| formula | symmetry | system | functional | remark | result |
|---|---|---|---|---|---|
| α-quartz SiO₂ | - | Be substitutional on Si (BeSi) | DFT-HSE06 | - | zero-phonon line for electron capture in charge state -1 4.39 eV; reorganisation energy λ for electron capture by a centre of charge -1 1.59 eV; average vibrational quantum for electron capture by a centre of charge -1 98 meV; lower bound to the Huang-Rhys S factor for electron capture at a centre in charge state -1 16.1; classical electron capture barrier for charge state -1 1.24 eV; photoluminescence peak energy for radiative recombination of a conduction-band electron with the defect in charge state -1 2.81 eV |
| the reaction SiCl3OC(CH3)(CHC(CH3)(O))* → acac* + SiCl3* on Ru/Si-terminated CsCl-type RuSi(110) | - | acac: acetylacetonate | rev-vdW-DF2 | DFT didn't follow the whole path | transition-state O–Si bond length for the bond being broken 1.71 angstrom; ν‡ (magnitude of the imaginary frequency, fixed slab) 117 cm⁻¹; Bader charge on the adsorbate in the transition state (net) -1.31 e; ZPE(TS) − ZPE(reactant state) -0.05 eV |
| Si0.5Ge0.5(100)-(2×1), with one H on each dimer atom | - | etch step (*Si)SiF3 + HF(g) → *SiH + SiF4(g) (HF breaking the last Si-Si back bond; once the site has reacted with 2 HF), at the Si that starts bonded to F at 1.58, F at 1.59, F at 1.59 and Si at 2.33 Å, whose 2.33 Å bond breaks, 1.22 nm² cell | r2SCAN+rVV10 | its k-points omit Γ, so the gap may be too wide; may include the relief of strain in an etched pit; one random arrangement of the alloy | vacuum-referenced energy of the slab's highest occupied state after reaction and desorption of any volatile product -5.07 eV; vacuum-referenced energy of the slab's lowest unoccupied state after reaction and desorption of any volatile product -3.25 eV |
| zircon-type ZrSiO₄ | - | Ar in an interstitial position (Arᵢ) | DD-RSH-CAM | the guest may have taken a host atom's site; this charge state isn't settled | closest argon–zirconium distance, charge state +2 2.53 angstrom |
| amorphous Ta₂O₅ film surface with an areal OH density of 4.7/nm² | - | reaction O-H* + MoO2Cl2 → O-MoOCl2(OH)* at a full inhibitor layer of ethanol (bound by EtOH + OH* → C2H5O* + H2O; 4.7 per nm²), less one molecule per cell,, 1.27 nm² cell, gas at 10 Pa | transition-state theory on rev-vdW-DF2//r2SCAN+rVV10 | not checked against measurements; one patch of a glass that a learned potential made; the slab has a lower form; with estimated vibrations | log k (base 10, k in s⁻¹) for the surface reaction from the adsorbed state at 400 °C 9.0 |
| TiAl | P4/mmm, No. 123 | C trapped at a vacancy of Al, C next to 4 Ti and 1 Al | DFT-r2SCAN | run without spin, though r2SCAN would give the crystal moments | Bader charge on C -2.20 e; C Bader volume 15.5 Å³ |
| bare Cu(111) slab | - | acetylacetone (enol) adsorbed, 0.88 nm² cell | r2SCAN+rVV10 | - | adsorption energy for molecular (undissociated) adsorption, negative if favorable -0.81 eV |
| gaseous tetraethoxotitanium (Ti(OEt)4) | - | O atom (bonded to C and Ti; one of 4 alike), isolated molecule | PBEsol ΔSCF on r2SCAN+rVV10 geometries | - | O 1s core-electron binding energy (CEBE) relative to vacuum after calibration to a single measured line 536.69 eV; O 1s CLS relative to O coordinated to 2 H in an isolated H₂O molecule -3.21 eV |
| Kr–Hg pair (neutral atoms, isolated) | - | lowest electronic state found, spin-unrestricted | scalar-relativistic r2SCAN | - | ⟨S²⟩ at 1.4 Å 0.00; ⟨S²⟩ at 1.5 Å 0.00; ⟨S²⟩ at 1.6 Å 0.00; ⟨S²⟩ at 1.8 Å 0.00; ⟨S²⟩ at 2 Å 0.00; ⟨S²⟩ at 2.2 Å 0.00 |
| gaseous SbH2(SiH3) | - | name: dihydrido(silyl)antimony | ωB97X-D3(BJ) | - | ZPE 1.054 eV; lowest harmonic vibrational frequency 133 cm⁻¹; harmonic wavenumber of the highest-frequency mode 2257 cm⁻¹ |
| F–Te pair (neutral atoms, isolated) | - | lowest electronic state found, head-on collision, by centre-of-mass energy | scalar-relativistic Hartree-Fock | not checked against measurements | classical turning point at 1 eV 1.558 angstrom; classical turning point at 3 eV 1.486 angstrom; classical turning point at 10 eV 1.347 angstrom; classical turning point at 30 eV 1.174 angstrom; classical turning point at 100 eV 0.951 angstrom; classical turning point at 300 eV 0.713 angstrom |
| RuAl | Pm-3m, No. 221 | B trapped at a vacancy of Al | PBEsol on rescaled r2SCAN geometries | not checked against measurements; the lone vacancy reconstructs, with one Ru atom moved from its own site to a site of Al | base-10 logarithm of the number of vacancies per host atom needed to bind half of the boron atoms at 100 °C -38.1; base-10 logarithm of the number of vacancies per host atom needed to bind half of the boron atoms at 400 °C -21.3; base-10 logarithm of the number of vacancies per host atom needed to bind half of the boron atoms at 800 °C -13.5 |
| Ni₃Al | Pm-3m, No. 221 | B in an interstitial position (Bᵢ), under 1 bar each of B2H6 and H2, if no compound forms | DFT-r2SCAN | not checked against measurements; run without spin, though r2SCAN would give the crystal moments; beyond the dilute limit, so only a formal value | log10 of the boron solubility (atoms per host atom) at 100 °C 16.8; log10 of the boron solubility (atoms per host atom) at 400 °C 11.2; log10 of the boron solubility (atoms per host atom) at 800 °C 8.8 |
| clean NiAl(110) surface | - | N atom (bonded to N and O, and to Ni of the surface) of intact adsorbed N2O, coverage 1.08 per nm² | r2SCAN ΔSCF on r2SCAN+rVV10 geometries | its lab check passed, but had no case like this; at best metastable, as a reacted form is lower | N 1s BE (vs. E_F, one-point calibration to experiment) 399.52 eV |
| Si(100)-(2×1), with one Cl on each dimer atom | - | reaction HfCl4 → HfCl4 (which only trades Cl with the surface, and is left with no bond to it), 1.18 nm² cell | HSE06-D3(BJ)//r2SCAN+rVV10 | r2SCAN+rVV10 missed its lab check on barriers | activation energy E_a referenced to the adsorbed state 0.81 eV; transition-state energy relative to the separated reactants 0.37 eV |
| Hf₀.₅Zr₀.₅O₂:(Lu,Ta) in the polar Pca2₁ phase, on 12.5% and 12.5% of cation sites respectively | - | stress-free, one quasi-random Hf12Zr12Lu4Ta4O64 cell | DFT-r2SCAN | not checked against measurements | B_H 199 GPa; G_H 107 GPa |